Calculated properties

## ordered AuGa₀.₅Al₀.₅ (R3m)
r2SCAN results
density of states at the Fermi level with spin-orbit coupling: 0.32 per eV per atom

## PtGa (P63/mmc)
r2SCAN results
density of states at the Fermi level with spin-orbit coupling: 0.24 per eV per atom

## MgTi₂Pt₂CuZn₂ (P4̄m2)
r2SCAN results
density of states at the Fermi level with spin-orbit coupling: 0.54 per eV per atom
E_coh with spin-orbit coupling: 4.07 eV/atom

## ScZrSb2 (R-3m)
r2SCAN+rVV10 results
density of states at the Fermi level with spin-orbit coupling: 0.55 per eV per atom

## WRh₂ (Pnma)
r2SCAN results
density of states at the Fermi level with spin-orbit coupling: 0.49 per eV per atom
E_coh with spin-orbit coupling: 6.29 eV/atom

## HfNb2Si (Cmcm)
r2SCAN results
density of states at the Fermi level with spin-orbit coupling: 0.77 per eV per atom
E_coh with spin-orbit coupling: 6.35 eV/atom

## RaCrS₂ (P4/nmm)
r2SCAN+rVV10 results
density of states at the Fermi level with spin-orbit coupling: 0.10 per eV per atom

## Zr3RhPdAuZn3 (P-6)
r2SCAN results
density of states at the Fermi level with spin-orbit coupling: 0.52 per eV per atom